{"formula": "In₄N₂PAs", "sg": "R3m", "xc": "PBEsol", "lowest optical phonon frequency at Γ (imaginary shown as negative) [cm⁻¹]": 31.66}
{"formula": "A-type gadolinia", "case": "+3.38% [11̄00]/[0001] shear strain", "xc": "MACE-MPA-0 (machine-learned potential)", "lowest optical phonon frequency at Γ (imaginary shown as negative) [cm⁻¹]": 91.80}
{"formula": "NaCaLuH6", "sg": "P-6", "case": "-1% biaxial strain in the (0001) plane", "xc": "PBEsol", "lowest optical phonon frequency at Γ (imaginary shown as negative) [cm⁻¹]": 50.55, "relative permittivity εr (electronic contribution, averaged over directions)": 4.798, "static refractive index n(0) averaged over directions": 2.191, "optical anisotropy Δn (ne − no)": 0.026}
{"formula": "Hf2TaNi", "sg": "P4/mmm", "xc": "PBEsol", "lowest optical phonon frequency at Γ (imaginary shown as negative) [cm⁻¹]": 91.50}